{"formula": "tetragonal Ca3Fe2O6", "sg": "I4/mmm, No. 139", "xc": "HSE06", "theoretical least direct gap [eV]": 3.71}